First-principles data

TiI4 + SiCl3 → TiI3 + SiCl3I reaction with all species adsorbed on Si-terminated TiSi2(111) in the C54 structure; rev-vdW-DF2 (remark: this method missed its lab check; close to its periodic image, so may depend on the cell's size; only an estimate, as no saddle converged; further bonds break past the saddle); transition-state energy relative to the separately adsorbed reactants: 0.58 eV
Al-doped Σ3 (112)[1-10] symmetric tilt grain boundary of fcc Rh, 1.41 at/nm² of solute; RPBE (remark: the same calculation in r2SCAN missed its lab check); segregation energy at the most stable site, relative to the most stable site in bulk Rh (negative = bound): -0.09 eV